[PBE] β-FeB (Pnma), (001) surface, 6.0 Å film: density of states within about 0.2 eV of the Fermi energy = 0.622 states/eV per atom, spin polarization near the Fermi level = -37.17 %, max. atomic spin moment ms = 2.001 μB
[PBEsol] (11-20) SnAgAu2 surface (P-6m2, #187), 6.3 Å slab: density of states within about 0.2 eV of the Fermi energy = 0.384 states/eV per atom
[PBE] W2Si3Ge (Amm2, #38): density of states within about 0.2 eV of the Fermi energy = 0.124 states/eV per atom
[PBEsol] PbAuY, thin (110)-oriented layer, approximately 10 Å thick, with Cd on the outermost Au sites: density of states within about 0.2 eV of the Fermi energy = 0.671 states/eV per atom
[r2SCAN+rVV10] Nb, (001) film, about 12 Å thick, with Fe for the outermost Nb: density of states within about 0.2 eV of the Fermi energy = 1.028 states/eV per atom, spin polarization near the Fermi level = 9.79 %, max. atomic spin moment ms = 2.877 μB
[PBEsol] (001) NbH surface (I4/mmm, #139), 9.8 Å slab: density of states within about 0.2 eV of the Fermi energy = 0.959 states/eV per atom
[PBEsol] Al3Ce, thin (111)-oriented layer, approximately 10 Å thick, with La on the outermost Ce sites: density of states within about 0.2 eV of the Fermi energy = 0.984 states/eV per atom
[PBE] (110) Heusler AlMn2V surface, 8.1 Å slab (remark: doubtful): density of states within about 0.2 eV of the Fermi energy = 0.881 states/eV per atom, spin polarization near the Fermi level = -34.62 %, max. atomic spin moment ms = 2.451 μB